Calculated properties

formula; system; theory; remark; simultaneous adsorption energy of both reactant molecules (below zero when bound) [eV]; ΔE (separated reactants → separated products) [eV]; reaction energy ΔE at the most favourable site found (isolated reactants to isolated products) [eV]; reaction energy before product desorption (relative to isolated reactants) [eV]; desorption energy of the gas-phase product [eV]
amorphous SiO2 surface with 1.4 free OH/nm²; etch step (*O)3SiF + HF(g) + NH3(g) → (*O)2SiF2 + *OH + NH3(g) (HF breaking the Si-O back bond, with NH3 as the proton's relay), 1.45 nm² slab cell, reaction at the Si with starting bonds of 1.58 Å to F and 1.63, 1.63 and 1.65 Å to O, of which the 1.65 Å one is cleaved; HSE06-D3(BJ)//r2SCAN+rVV10; "not checked against measurements; one patch of a glass that a learned potential made; one site of one small amorphous model; the surface is metastable, as it has a lower form"; -1.21; -2.00; -2.04; -2.57; 0.58